Calculated properties

DFT (r2SCAN) run on a-InGaZnO (In:Ga:Zn = 10:1:1), O atom (bonded to 3 In and 1 Ga; 3.77 Å from the defect) at interstitial H (charge +1; as a hydroxyl; nearest metals Zn at 2.5 Å, In at 2.7 Å, In at 2.8 Å, In at 2.8 Å and In at 3.4 Å) (remark: not checked against measurements; a learned potential made the glass; without the cell's charged background, about 0.2 eV higher per unit of positive charge; with the core hole its sign may differ) finished: initial-state O 1s core-level binding energy shift relative to the O average in the defect-free film = 0.11 eV, O 1s BE shift (initial state only, same atom, defective minus pristine) = 0.06 eV
ωB97M-V//r2SCAN+rVV10 run on SiMe4 adsorbed on amorphous Al2O3 with 7.2 F per nm², associative (non-dissociative) adsorption at 0.90 nm⁻² (remark: not checked against measurements; one small patch, and a learned potential made the glass; the surface is metastable, as it has a lower form) finished: adsorbate binding energy Eb (more negative = stronger binding) = -0.62 eV
DFT (r2SCAN) run on a Si dangling bond (backed by three C) with B in place of the Si near the interface of Al2O3 on 4H-SiC(0001), 0.9 Å into the 4H-SiC from interface 1, the Si face, (0001), of 4H-SiC against Al2O3 (remark: one site in one model; not checked against measurements) finished: passivation reaction energy (negative if exothermic) exchanging atoms with α-rhombohedral B and Si (Fermi level at mid-gap of 4H-SiC) = -0.33 eV
hybrid DFT (HSE06) run on HfO2 (Pca21), Al on Hf's site next to N on O's site, charge +3, spin 1/2, on the O site with 3 Hf at a mean 2.10 Å, about C1 symmetry, nucleus: Hf with 7 O at 2.09 to 2.25 Å, 3.17 Å from the atom with the most spin (remark: the electron may be partly the host's own; the isotropic part lacks core polarization) finished: ¹⁷⁷Hf isotropic hyperfine parameter a_iso = 12.6 MHz, dipolar ¹⁷⁷Hf hyperfine coupling constant T (A∥ = a_iso + 2T) = 1.30 MHz
r2SCAN+rVV10 run on OH-terminated amorphous SiO2 (4.1 OH nm⁻²), band of the umbrella of CH3 bonded to Si (mixed with the twist of CH2 bonded to C and N; 3 modes per cell) at the reacting site after the step O-H* + SiMe3(NC4H8) → O-SiMe2(NC4H8)* + CH4, simulation cell of 1.5 nm² (remark: not checked against measurements; one small patch, and a learned potential made the glass; the product may have lower forms) finished: IR intensity per cell from the dynamic dipole normal to the surface = 28 km/mol
HISS run on beta-Si3N4, hydrogen interstitial defect adjacent to a hydrogen interstitial defect (H_i–H_i), total magnetic moment 1 μB for q = -1 and 0 μB for q = -2, metastable configuration at q = -1 (remark: one charge is never the lowest (negative U); the pair isn't bound at some charges; other motions may carry the capture; the carrier moves to other atoms on the way, and a lower barrier may exist; such barriers missed their lab check, and real ones can be far lower) finished: Marcus barrier for valence-band hole capture by the -2 charge state = 0.31 eV
LAK on r2SCAN geometries run on amorphous Ga-Zn mixed oxide with a molar Ga-to-Zn ratio of 1:1, O atom (bonded to 2 Ga and 1 Zn; 2.96 Å from the defect) at an O vacancy holding two H (charge 0; as two H on metals; the missing O was bonded to 2 Ga and 1 Zn; nearest metals Ga at 1.8 Å, Zn at 2.0 Å, Zn at 3.0 Å, Zn at 3.1 Å and Ga at 3.2 Å) (remark: such values missed their lab check; a learned potential made the glass; includes a lasting rearrangement of the glass; the sign means little, as η is near 1) finished: NQCC C_Q for ¹⁷O = 3.71 MHz
r2SCAN on r2SCAN+rVV10 geometries run on a-In2O3, reaction In-O + NH3 → In-NH2 + H-O of one molecule with one In-O bond, for one 2.21 Å bond chosen for a low-energy transition state, attacked In bonded to 5 O, leaving O bonded to 4 In at 86°, 94° and 146° to that bond (remark: not checked against measurements; a learned potential made the glass; other bonds change too; the search is unsure in glasses with a metal; counted from a lower form of the glass) finished: energy of the unreacted molecule adjacent to the bond vs. the isolated molecule and guest-free glass = 0.72 eV
HSE06-D3(BJ)//r2SCAN+rVV10 run on bare AlN (10-10) surface, reaction B(C2H5)3(g) → B(C2H5)2* + C2H5* (dissociative adsorption; B(C2H5)2 goes to the N atom and C2H5 to the Al atom) at two top atoms that face each other across a trough (bare Al and bare N), simulation cell of area 1.23 nm² (remark: r2SCAN+rVV10 missed its lab check on barriers) finished: E(TS) − E(adsorbed reactants) = 0.35 eV, energy of the transition state with respect to the infinitely separated reactants = -1.92 eV, Ea,rev = 0.27 eV, overall activation energy (maximum energy increase from any state to any later state) = 0.35 eV
rev-vdW-DF2 run on Si(100)-(2×1) surface made up of H–Si–Si–NH2 dimers with all NH2 groups on one side of the row, band of the symmetric C-H stretch of CH3 bonded to C (3 modes per cell) at the reacting site after the step N-H* + Hf(NEtMe)4 → N-Hf(NEtMe)3* + HNEtMe, simulation cell of 1.2 nm² (remark: not checked against measurements; the product may have lower forms) finished: IR intensity per cell from the dynamic dipole normal to the surface = 21 km/mol
DFT-PBEsol run on amorphous InGaZnO4 with 6.9 OH per nm², band of the skeletal bend at Ga bonded to five O (mixed with the bend of OH bonded to Ga and In; Ga-O stretch of O bonded to two Ga and Zn; one mode per cell) at the reacting site after the step O-GaMe2* + H2O → O-GaMe(OH)* + CH4 (earlier: GaMe3 binds at O-H and loses Me as CH4), 1.2 nm² cell (remark: not checked against measurements; one small patch, and a learned potential made the glass; the product may have lower forms) finished: IR intensity per cell from the dynamic dipole normal to the surface = 47 km/mol
RPBE//rev-vdW-DF2 run on HCOO* on CH2CHCH2-precovered Mo(321), 2.7 CH2CHCH2 nm⁻², A = 1.11 nm² (remark: the same calculation in rev-vdW-DF2 missed its lab check on clean surfaces) finished: formation energy taking H2O(g), CH4(g) and H2(g) as reference states = 0.91 eV, coverage-induced change in adsorption energy from the clean surface (positive if weaker) = 0.64 eV
DFT (r2SCAN) run on hexagonal Re (P6_3/mmc, No. 194), vacancy-mediated zinc diffusion, substitutional on the Re site, paired with V_Re finished: Q_Bader(Zn), lowest-energy state = 0.09 e, local magnetic moment on Zn in the most stable configuration = 0 Bohr magnetons, relaxation volume in the lowest-energy state = -5.7 Å^3, shortest Zn–Re interatomic distance in the most stable configuration = 2.70 Å
HSE06 on r2SCAN geometries run on a-InGaZnO (In:Ga:Zn = 5:1:3), O atom (bonded to 4 In and 1 Zn at 2.03 to 2.49 Å), pristine, quenched model 6 (remark: such values missed their lab check; a learned potential made the glass) finished: NQCC C_Q for ¹⁷O = -2.10 MHz
ωB97M-V/SMD//B3LYP-D4 run on the aqueous cleavage of the Si-O bond of Si(OH)F2-OSiH3 (a cluster model of SiO2) by water, 4 further explicit waters, in pure water, associative path (remark: this method missed its lab check; in ωB97M-V/SMD it lies below a neighboring minimum, so is no barrier from that side) finished: Gibbs free energy change at 25 °C on going from the separated reactants to transition state 4 (breaking of the Si-O bond) = 39.0 kJ/mol
ωB97M(2) with measured sublimation enthalpies run on reaction Cu(hfac)(cod)(g) + 1/2 HCOOH(g) → Cu(s) + Hhfac(g) + cod(g) + 1/2 CO2(g), Hhfac: hexafluoroacetylacetone (enol), cod: 1,5-cyclooctadiene, hfac: hexafluoroacetylacetonate (remark: the same calculation in ωB97M-V missed its lab check) finished: ΔrH(298 K) = 0.38 eV
DFT (r2SCAN) run on C-doped cubic BN (F-43m) with 3.12% of the B sites substituted (2.7×10²¹ cm⁻³), neutral impurities periodically arranged on sites of 3m symmetry, undoped crystal's r2SCAN cell dimensions, no spin-orbit interaction (remark: not checked against measurements) finished: ΔE_VBM (doped minus undoped, host cores aligned) = 0.054 eV, Bloch character retained by the valence band edge = 89 %, C contribution to the valence band maximum = 0.7 %, Ev(minority spin) − Ev(majority spin) = 0.051 eV, conduction-band shift ΔEc relative to the undoped crystal, aligned at the host cores = 0.020 eV, band-unfolding weight of the CBM state = 89 %
PBEsol on r2SCAN geometries run on hexagonal Ta5N6 (P6_3/mcm, No. 193), indium diffusing interstitially (remark: not checked against measurements) finished: true interstitial energy above the ground-state configuration on a host lattice site = 0.00 eV
RPBE run on a Ga dangling bond (backed by three N) near the interface of SiO2 on the polar faces of Al0.25Ga0.75N, 0.6 Å into the Al0.25Ga0.75N from interface 1, the metal face, (0001), of Al0.25Ga0.75N against SiO2, total charge 0, reaction: Ga• + H2O → Ga-OH + H (remark: one path at one site in one model; the released atom ends up bonded, not free; not checked against measurements) finished: energy of the reaction-path starting point relative to the neutral dangling bond and H2O at infinite separation = -1.27 eV
G₀W₀@r2SCAN + r2SCAN+rVV10 relaxation energies run on cubic ordered In0.75Al0.25As (P-43m, No. 215), platinum substituting for indium (Pt_In), ordered alloy (remark: spin-orbit coupling matters here, and is left out; less sure for a partly filled d or f shell; a charge may not be stable; not converged with the cell's size; not checked against measurements) finished: E(2+/1+) - E_VBM = 0.04 eV
DFT (r2SCAN) run on AlSb (F-43m) with Mg on 6.25% of the Al sites (1.1×10²¹ cm⁻³), periodic array of neutral dopants, at the undoped r2SCAN+rVV10 lattice, no spin-orbit coupling (remark: the same calculation in HSE06 missed its lab check) finished: calculated change in Eg with doping (host-like valence edge to host-like conduction edge) = -0.014 eV
r2SCAN with half a core hole run on a-InGaZnO (In:Ga:Zn = 3:1:1), O atom (neighbours Ga at 1.91 Å (which has 4 O), Zn at 2.05 Å (4 O), In at 2.27 Å (5 O), In at 2.32 Å (5 O); 2.73 Å from the defect) at an O vacancy (charge 0; the missing O was bonded to 3 In; nearest metals In at 1.7 Å, In at 1.9 Å, In at 2.0 Å, In at 3.6 Å and Zn at 3.7 Å) (remark: such values missed their lab check; a learned potential made the glass) finished: O K-edge absorption onset shift relative to the same atom without the defect = -0.70 eV, shift in the center of gravity of the O K-edge absorption relative to the same atom without the defect = -0.22 eV
DFT (r2SCAN) run on amorphous In-Ga mixed oxide with a molar In-to-Ga ratio of 1:2, O atom (bonded to 1 In and 2 Ga; 2.67 Å from the defect) at an O vacancy (charge 0; the missing O was bonded to 3 Ga; nearest metals Ga at 1.4 Å, Ga at 1.6 Å, Ga at 2.3 Å, In at 3.2 Å and In at 3.7 Å) (remark: not checked against measurements; a learned potential made the glass; includes a lasting rearrangement of the glass; with the core hole its sign may differ) finished: initial-state O 1s core-level binding energy shift relative to the O average in the defect-free film = 0.06 eV, O 1s BE shift (initial state only, same atom, defective minus pristine) = 0.03 eV
DFT (r2SCAN) run on 4H-SiC, vanadium substituting for silicon adjacent to the silicon vacancy, global-minimum configuration found for each charge state (remark: the spin is unsure; not checked against measurements) finished: lowest principal value of the elastic dipole tensor for q = -3, EF = E_VBM (positive = expansive) = 6.3 eV, middle eigenvalue of the elastic dipole tensor, charge state -3, EF at the valence band maximum (positive for lattice expansion) = 9.6 eV, highest elastic dipole principal value for the defect with charge -3, Fermi level at the top of the valence band (expansion positive) = 13.1 eV